Computed values

According to PBE0-D3(BJ)//ωB97X-D3(BJ), the oxidative addition reaction Ru(dmbd)(CO)₂ + SiH₂Cl₂ → Ru(SiH₂Cl)(dmbd)Cl(CO)₂ in the gas phase (dmbd: 2,3-dimethylbutadiene) (remark: the same calculation in ωB97M-V missed its lab check on transition metals' reaction enthalpies) has an enthalpy of reaction at 298 K of -65.5 kJ/mol.

According to harmonic transition-state theory on rev-vdW-DF2, the cleavage of CH₃N* into CH₃* and N* on Al/Cu-terminated η2-CuAl(001) (setting with b shortest and a longest) (remark: this method missed its lab check on barriers) has a log10 k_fwd (s⁻¹) at 200 °C of -5.4, a log10 k_fwd (s⁻¹) at 300 °C of -2.0, a log10 k_fwd (s⁻¹) at 400 °C of 0.4 and a base-10 logarithm of the per-site reverse rate constant in s⁻¹ at 300 °C and unit coverages of -4.7.

At the DFT-r2SCAN level, titanium on the indium site complexed with nitrogen on the oxygen site in cubic In₂O₃ (charge +3, C1 symmetry, local vibrational mode: the highest of 2 found about its light atoms, mainly a stretch of O-N) (remark: its lab check passed, but had no case like this) shows a harmonic frequency ω of 1068 cm-1, a harmonic vibrational frequency with the defect's ¹⁴N replaced by ¹⁵N of 1049 cm-1 and a harmonic LVM frequency with one ¹⁶O located 1.36 Å from the defect N replaced by ¹⁸O of 1040 cm-1.

At the r²SCAN on a learned potential's geometries level, an additional B atom in a-WN (avg. across cells) (remark: a learned potential made the glass; too high, as those sites weren't relaxed in DFT) shows a median ΔE of the other sites relative to the lowest-energy site of 3.05 eV.

According to DFT (LDA), Hf₀.₇₅Zr₀.₂₅O₂ (Pca2₁) doped with Ti at 6.25% of the cation sublattice (no applied stress, Hf₂₃Zr₇Ti₂O₆₄ quasirandom supercell (one configuration), homogeneous reversal via polar-spacer layer interchange) (remark: not checked against measurements) has an E_reversed − E_initial (dopants fixed in place) of -1.1 meV per formula unit and a spontaneous polarisation along c, taken as half the switched charge of 57.4 μC cm⁻².

According to harmonic transition-state theory on optB88-vdW//rev-vdW-DF2, the reaction MoCp2Cl2* → MoCpCl2* + (Cp)* on Mo(110) precovered with 14.3 Zn per nm² (1.75 nm² cell) (remark: the same calculation in rev-vdW-DF2 missed its lab check on clean surfaces' barriers; the path may rise further; only an estimate, as no saddle converged; may be too fast, as any rise to the separated fragments isn't counted) has a log10 k_fwd (s⁻¹) at 200 °C of -1.7, a log10 k_fwd (s⁻¹) at 300 °C of 0.9, a log10 k_fwd (s⁻¹) at 400 °C of 2.8 and a log10 of the reactive sticking coefficient at 300 °C of -4.6.

At the optB88-vdW//rev-vdW-DF2 level, the reaction Rh(MeCp)(chd)* → Rh(cyclo[C(CH2)CHCHCHCH])(chd)* + H* on Rh(111) precovered with 7.6 O per nm² (1.57 nm² cell, chd: 1,3-cyclohexadiene) (remark: the same calculation in rev-vdW-DF2 missed its lab check on clean surfaces' barriers; includes a transfer of charge that depends on the cell, and is probably overstated; the layer has a lower arrangement that the search missed; the barrier may be too high, as the path starts above the reactants' lowest state; the layer rearranges into a higher form than its reference, and a lower one may exist; the search may have missed a lower arrangement of the layer) shows an activation barrier relative to the adsorbed reactant of 1.19 eV.

According to RPBE, substitutional Zr on the Al site at the Σ3 (111)[11̄0] symmetric tilt grain boundary of CsCl-type IrAl (solute concentration at the boundary of 1 atom/0.62 nm²) (remark: not checked against measurements) has an energy change on moving the solute from a substitutional site in bulk IrAl to the most stable segregation site of -2.13 eV.

At the r²SCAN+rVV10 level, a C atom (bonded to 3 H and N; one of 6 alike) of intact adsorbed HfCp(NMe2)3 on bare m-HfO₂(001) surface (θ = 0.95 nm⁻²) (remark: the surface is metastable, as it has a lower form; partly dissociated, with a bond stretched by over 18%; a bond of the surface opens) shows a min. C-H bond distance of 1.08 Å, a d_max(C–H) of 1.10 Å, a d_C-N of 1.46 Å and a height along the surface normal, measured from the adsorbate-free slab's topmost heavy atom of 4.5 Å.

According to DFT-PBEsol, N-substituted o-HfO₂ (Pca2₁, polar) with N on 3.12% of anion sites and compensating vacancies on 1.56% of O sites ((001) film, -2% biaxial strain, Hf₃₂O₆₁N₂ supercell, uniform switching with O crossing the cation planes via Pbcm) (remark: the same calculation in r2SCAN+rVV10 missed its lab check; real films switch at far lower fields) has an intrinsic Ec from the steepest slope of the path (forward) of 22.2 MV/cm and an intrinsic coercive field from the maximum slope of the switching path, backward of 20.7 MV/cm.

According to HISS, lithium on the zinc site complexed with aluminum on the gallium site in ZnGaInO₄ (P2/m, #10) (cation-ordered structure, total magnetic moment 2 μB for q = +1 and 1 μB for q = 0) (remark: the pair isn't bound at some charges; such values missed their lab check) has an E(q = +1, Req of q = 0) − E(q = +1, Req of q = +1) of 1.12 eV, a Huang–Rhys S of the final charge state +1 after a vertical transition at the geometry of charge state 0 of 32, a ħΩ (charge +1, +1/0 configuration coordinate) of 31 meV, an E(q = 0, Req of q = +1) − E(q = 0, Req of q = 0) of 1.42 eV, a Huang–Rhys S of the final charge state 0 after a vertical transition at the geometry of charge state +1 of 37 and a ħΩ (charge 0, +1/0 configuration coordinate) of 34 meV.

According to optB86b-vdW on r²SCAN geometries, dissolved Ca in NbN (P-6m2) (rich limits set by the pure elements or spontaneous vacancies, ignoring other compounds) (remark: the same calculation in r2SCAN missed its lab check; a structure wasn't relaxed in its final electronic state; this route is in doubt) has an equilibrium Ea for Nb-vacancy-assisted diffusion from the ground-state site, Nb-rich of 6.07 eV and an equilibrium activation energy for diffusion by the Nb vacancy mechanism, relative to its most stable site (N-rich limit) of 3.40 eV.